Simulation summary

tetragonal lithium zinc gallium phosphide (Li2Zn2Ga3P5) (I-4m2, no. 119) by DD-r2SCANH with spin-orbit coupling => DD-r2SCANH minimum direct gap minus fundamental gap 0.13 eV
triclinic Cd(NO3)Br (P1, no. 1) by DD-r2SCANH with spin-orbit coupling => DD-r2SCANH minimum direct gap minus fundamental gap 0.00 eV
rhombohedral cesium dibromoiodide (R-3m, no. 166) by DD-r2SCANH with spin-orbit coupling => DD-r2SCANH minimum direct gap minus fundamental gap 0.27 eV
orthorhombic rubidium copper oxide (RbCuO) (Cmcm, no. 63) by DD-r2SCANH with spin-orbit coupling => DD-r2SCANH minimum direct gap minus fundamental gap 0.05 eV
cubic Rb2AgAsCl6 (Fm-3m, no. 225) by DD-r2SCANH with spin-orbit coupling => DD-r2SCANH minimum direct gap minus fundamental gap 1.16 eV
monoclinic Na2Sb4O7 (C2/c, no. 15) by DD-r2SCANH with spin-orbit coupling => DD-r2SCANH minimum direct gap minus fundamental gap 0.26 eV
orthorhombic PbLuCuSe2S (Cmcm, no. 63) by DD-r2SCANH with spin-orbit coupling => DD-r2SCANH minimum direct gap minus fundamental gap 0.30 eV
triclinic sodium tungsten oxide (Na4WO5) (P-1, no. 2) by DD-r2SCANH with spin-orbit coupling => DD-r2SCANH minimum direct gap minus fundamental gap 0.02 eV
tetragonal beryllium hafnium fluoride (Be2HfF8) (I-4, no. 82) by DD-r2SCANH with spin-orbit coupling => DD-r2SCANH minimum direct gap minus fundamental gap 0.10 eV
NaZnF3 (R3c) by DD-r2SCANH with spin-orbit coupling => DD-r2SCANH minimum direct gap minus fundamental gap 0.00 eV
Bi4Re2O13 (P21) by DD-r2SCANH with spin-orbit coupling => DD-r2SCANH minimum direct gap minus fundamental gap 0.02 eV
tetragonal copper(I) iodide by DD-r2SCANH with spin-orbit coupling => DD-r2SCANH minimum direct gap minus fundamental gap 0.00 eV
orthorhombic lead copper scandium sulfide (PbCuScS3) (Cmcm, no. 63) by DD-r2SCANH with spin-orbit coupling => DD-r2SCANH minimum direct gap minus fundamental gap 0.50 eV
trigonal Ba2PI (P-3m1, no. 164) by DD-r2SCANH with spin-orbit coupling => DD-r2SCANH minimum direct gap minus fundamental gap 0.02 eV
hexagonal calcium tin nitride (CaSnN2) (P6_3/mmc, no. 194) by DD-r2SCANH with spin-orbit coupling => DD-r2SCANH minimum direct gap minus fundamental gap 0.00 eV
tetragonal potassium magnesium antimonide (KMgSb) (P4/nmm, no. 129) by DD-r2SCANH with spin-orbit coupling => DD-r2SCANH minimum direct gap minus fundamental gap 0.00 eV
KWO2N (P4mm) by DD-r2SCANH with spin-orbit coupling => DD-r2SCANH minimum direct gap minus fundamental gap 0.18 eV
rhombohedral Sr2AsBr (R-3m, no. 166) by DD-r2SCANH with spin-orbit coupling => DD-r2SCANH minimum direct gap minus fundamental gap 0.00 eV
orthorhombic zinc chloride by DD-r2SCANH with spin-orbit coupling => DD-r2SCANH minimum direct gap minus fundamental gap 0.00 eV
tetragonal cesium tetrafluoroaluminate (I4_1/a, no. 88) by DD-r2SCANH with spin-orbit coupling => DD-r2SCANH minimum direct gap minus fundamental gap 0.03 eV
LuAlB2O6 (C2/c) by DD-r2SCANH with spin-orbit coupling => DD-r2SCANH minimum direct gap minus fundamental gap 0.09 eV
monoclinic lithium orthotantalate (C2/m, no. 12) by DD-r2SCANH with spin-orbit coupling => DD-r2SCANH minimum direct gap minus fundamental gap 0.01 eV
MgGeO3 (C2/m) by DD-r2SCANH with spin-orbit coupling => DD-r2SCANH minimum direct gap minus fundamental gap 0.00 eV
monoclinic CsNbB2O6 (Cm, no. 8) by DD-r2SCANH with spin-orbit coupling => DD-r2SCANH minimum direct gap minus fundamental gap 0.51 eV
1T-Lu2CCl2 by DD-r2SCANH with spin-orbit coupling => DD-r2SCANH minimum direct gap minus fundamental gap 0.14 eV
tetragonal cesium sodium lanthanum bromide (I4/m, no. 87) by DD-r2SCANH with spin-orbit coupling => DD-r2SCANH minimum direct gap minus fundamental gap 0.00 eV
trigonal rubidium lanthanum cadmium selenide (RbLaCd3Se5) (P3m1, no. 156) by DD-r2SCANH with spin-orbit coupling => DD-r2SCANH minimum direct gap minus fundamental gap 0.00 eV
monoclinic Pb2HgO2F2 (C2/m, no. 12) by DD-r2SCANH with spin-orbit coupling => DD-r2SCANH minimum direct gap minus fundamental gap 0.32 eV
trigonal NaTlTeO3 (P3_1, no. 144) by DD-r2SCANH with spin-orbit coupling => DD-r2SCANH minimum direct gap minus fundamental gap 0.32 eV
orthorhombic cesium lutetium magnesium sulfide (CsLuMgS3) (Cmcm, no. 63) by DD-r2SCANH with spin-orbit coupling => DD-r2SCANH minimum direct gap minus fundamental gap 0.09 eV
orthorhombic SrICl (Pnma, no. 62) by DD-r2SCANH with spin-orbit coupling => DD-r2SCANH minimum direct gap minus fundamental gap 0.00 eV
LaAcBr6 (P-6) by DD-r2SCANH with spin-orbit coupling => DD-r2SCANH minimum direct gap minus fundamental gap 0.00 eV